{"compound": "MoFeP2", "space_group": "P63/mmc", "method": "r2SCAN", "shortest Fe–P distance [Å]": 2.32, "shortest Mo–P distance [Å]": 2.45}
{"compound": "Rh3 Sc1 Zn2", "space_group": "P-3m1, trigonal", "method": "r2SCAN", "B0 [GPa]": 176}
{"compound": "C8H8BiCl3N4", "space_group": "P-1, triclinic", "method": "r2SCAN+rVV10", "electric field gradient Vzz at Bi [×10²¹ V/m²]": 19.9, "electric field gradient asymmetry η at the bismuth nucleus": 0.35, "unsigned quadrupole coupling constant (QCC) of Bi [MHz]": 203, "max. NQR freq. (Bi) [MHz]": 33.4}
{"compound": "Ag4 Hf1 Te4", "space_group": "I-42m, tetragonal", "method": "r2SCAN+rVV10", "electron DOS effective mass [m_0]": 1.7, "conduction-band effective DOS at 300 K [cm⁻³]": 5.5e+19, "energy separation to the next conduction band [eV]": 0.08, "hole effective mass [m_0]": 1.2, "effective hole mass for density of states calculations [m_0]": 2.8, "valence-band effective DOS at 300 K [cm⁻³]": 1.2e+20}
{"compound": "Nb3 Rh1 Te6", "space_group": "P6322, hexagonal", "method": "r2SCAN", "shortest Rh–Te distance [Å]": 2.70, "shortest Nb–Te distance [Å]": 2.79}
{"compound": "Bi1 La2 Sb4", "space_group": "P-4m2, tetragonal", "method": "r2SCAN+rVV10", "DOS at EF with SOC [per eV per atom]": 0.38}
{"compound": "LiTl2MnBr5", "space_group": "Cmc21", "method": "r2SCAN+U+rVV10", "Bader partial charge averaged over Li sites [e]": 0.89, "Bader partial charge averaged over Tl sites [e]": 0.69, "Bader partial charge averaged over Mn sites [e]": 1.36, "Bader partial charge averaged over Br sites [e]": -0.73}
{"compound": "Cu3 O4 Sn1", "space_group": "I-42m, tetragonal", "method": "r2SCAN+U", "local magnetic moment on O [Bohr magnetons]": 0.07}
{"compound": "Br8 Ga2 Pb1", "space_group": "C2/m, monoclinic", "method": "r2SCAN+rVV10 shifted to the HSE06 gap", "absorption threshold for vertical transitions at α = 1 μm⁻¹ [eV]": 4.39, "calculated absorption onset energy minus bandgap [eV]": 0.25, "absorption threshold for vertical transitions at α = 10 μm⁻¹ [eV]": 4.68, "direct optical absorption coefficient α at λ = 589 nm [per μm]": 0.00, "ideal PCE at 0.5 μm absorber thickness (direct transitions only) [%]": 0.0}
{"compound": "As2 Pd4 Sn2 Sr3", "space_group": "P-3m1, trigonal", "method": "r2SCAN", "ħω_p (intraband, unscreened) [eV]": 3.94, "smallest eigenvalue of the unscreened plasma frequency tensor [eV]": 0.43, "position of the lowest plasmon resonance [eV]": 12.34, "plasmonic FOM (−Re ε/Im ε) at 633 nm": 0.55, "αs (opaque sample) [%]": 44, "VLT (10 nm film) [%]": 49}
{"compound": "ordered K1.5Li0.5MoO4", "space_group": "P-3m1, trigonal", "method": "r2SCAN", "shortest Mo–O distance [Å]": 1.76, "shortest Li–O distance [Å]": 2.23, "shortest K–O distance [Å]": 2.54}
{"compound": "NaMgIrH4", "space_group": "P21/m", "method": "r2SCAN", "cohesive energy with SOC [eV atom⁻¹]": 3.08}
{"compound": "Ba3 Br1 H5", "space_group": "Cmcm, orthorhombic", "method": "r2SCAN", "E_form [eV atom⁻¹]": -0.97}
{"compound": "Sc4Ir3Ag", "space_group": "R-3m", "method": "r2SCAN", "mean atomic volume [Å^3/atom]": 17.3}
{"compound": "Nb3V8Mo", "space_group": "P3m1", "method": "r2SCAN", "ε2^inter(3 eV)": 20, "ε2^inter(5 eV)": 12}
{"compound": "Cl6 Hg2 K1 U1", "space_group": "Fm-3m, cubic", "method": "r2SCAN+U shifted to the HSE06 gap", "refractive index extrapolated to infinite wavelength": 1.83, "optical dielectric constant": 3.34, "index of refraction at 589 nm": 1.74, "absorption threshold for vertical transitions at α = 1 μm⁻¹ [eV]": 1.88, "calculated absorption onset energy minus bandgap [eV]": 0.07, "absorption threshold for vertical transitions at α = 10 μm⁻¹ [eV]": 3.49}